Simulation summary

HSE gives F on O's site next to N on O's site in HfZrO4 (Pc) (polar orthorhombic phase, Hf and Zr in alternate (001) planes, charge -1, spin 1/2, on the O site with 1 Hf and 2 Zr at a mean 2.11 Å and the O site with 2 Hf and 2 Zr at a mean 2.19 Å, about C1 symmetry, nucleus: O with 2 Zr at 2.01 to 2.20 Å and 1 Hf at 2.08 Å, 2.2 Å from the atom with the most spin) a N_p↑ − N_p↓ in the atom's PAW sphere of 0.012 electrons.
HSE predicts that Sc on Al's site in α-Al2O3 (R-3c) (charge +1, spin 1/2, about C1 symmetry, nucleus: O with 3 Al at 1.85 to 1.95 Å and 1 Sc at 2.04 Å, 2.49 Å from the atom with the most spin) has a N_p↑ − N_p↓ in the atom's PAW sphere of 0.046 electrons.
HSE predicts that an Ag dopant on an Al site (Ag_{Al}) in 2H-aluminium nitride (charge -1, spin 1/2, about C3v symmetry, nucleus: N with 3 Al at 1.81 to 1.84 Å and 1 Ag at 2.18 Å, 3.49 Å from the atom with the most spin, mean of 3 alike) has a N_p↑ − N_p↓ in the atom's PAW sphere of 0.045 electrons.
HSE gives Co on Sn's site in rutile SnO2 (P42/mnm) (charge +1, spin 1, about C2v symmetry, nucleus: O with 1 Co at 1.99 Å and 2 Sn at 2.28 Å, 1.99 Å from the atom with the most spin) (remark: the ground state is unsure) a N_p↑ − N_p↓ in the atom's PAW sphere of 0.693 electrons.
HSE predicts that the N–Ta complex (N_{O}–Ta_{Hf}) in o-hafnium dioxide (Pca2_1, orthorhombic) (charge +1, spin 1/2, on the O site with 3 Hf at a mean 2.10 Å, about C1 symmetry, nucleus: N with 1 Ta at 2.00 Å and 2 Hf at 2.25 to 2.26 Å, part of the defect and with the most spin) (remark: the electron may be partly the host's own) has a N_p↑ − N_p↓ in the atom's PAW sphere of 0.525 electrons.
HSE predicts that the Al–H complex (Al_{Zr}–H_{i}) in baddeleyite (zirconium oxide) (charge +1, spin 1/2, about C1 symmetry, nucleus: O with 4 Zr at 2.15 to 2.33 Å, 2.54 Å from the atom with the most spin) (remark: a lower, rearranged state exists) has a N_p↑ − N_p↓ in the atom's PAW sphere of 0.020 electrons.
HSE predicts that P on Si's site next to Y on Hf's site in HfSiO4 (I41/amd) (charge -1, spin 1/2, about C1 symmetry, nucleus: O with 1 P at 1.68 Å and 2 Hf at 2.08 to 2.19 Å, 1.68 Å from the atom with the most spin) (remark: this charge is never the stable one) has a N_p↑ − N_p↓ in the atom's PAW sphere of 0.122 electrons.
HSE predicts that the Be–In complex (Be_{Ga}–In_{Ga}) in monoclinic gallia (charge 0, spin 1/2, on the Ga site with 4 O at a mean 1.84 Å and the Ga site with 6 O at a mean 2.00 Å, about C1 symmetry, nucleus: Be with 4 O at 1.61 to 1.84 Å, part of the defect, 1.84 Å from the atom with the most spin) has a N_p↑ − N_p↓ in the atom's PAW sphere of -0.005 electrons.
HSE gives F on O's site next to Zn on In's site in bixbyite In2O3 (Ia-3) (charge +1, spin 1/2, on the In site with 6 O at a mean 2.19 Å, about C1 symmetry, nucleus: O with 1 Zn at 2.05 Å and 3 In at 2.24 to 2.39 Å, 2.57 Å from the atom with the most spin) a N_p↑ − N_p↓ in the atom's PAW sphere of 0.363 electrons.
HSE predicts that a Co dopant on a Ti site (Co_{Ti}) in antiferrodistortive strontium titanium oxide (charge -1, spin 2, about C1 symmetry, nucleus: O with 1 Ti at 1.87 Å, 1 Co at 2.01 Å and 4 Sr at 2.68 to 2.80 Å, 2.01 Å from the atom with the most spin, mean of 4 alike) (remark: the ground state is unsure; some of the distortion may be the host's own) has a N_p↑ − N_p↓ in the atom's PAW sphere of 0.071 electrons.
HSE gives the Mg–vacancy complex (Mg_{Ti}–Va_{O}) in rutile titanium(IV) oxide (P4_2/mnm, tetragonal) (charge +1, spin 1/2, about C1 symmetry, nucleus: O with 3 Ti at 1.93 to 2.14 Å, 2.58 Å from the atom with the most spin) (remark: this charge is never the stable one) a N_p↑ − N_p↓ in the atom's PAW sphere of 0.052 electrons.
HSE predicts that the N–Y complex (N_{O}–Y_{Ge}) in alpha-quartz germanium oxide (charge 0, spin 1, about C1 symmetry, nucleus: O with 1 Ge at 1.71 Å and 1 Y at 2.09 Å, 2.82 Å from the atom with the most spin) has a N_p↑ − N_p↓ in the atom's PAW sphere of 0.027 electrons.